First-principles data

InBN<sub>2</sub> [Cm, No. 8] by DFT (PBEsol) -> volume 11.6 Å³ per atom
Cu2GaInO4 [P-3m1] by DFT (PBEsol) -> volume 12.3 Å³ per atom
In5GaSe6 [Cm] by r²SCAN+D3(BJ) -> volume 28.7 Å³ per atom
Si<sub>3</sub>Ge [P-4m2, No. 115] by Tersoff (force field) -> volume 20.6 Å³ per atom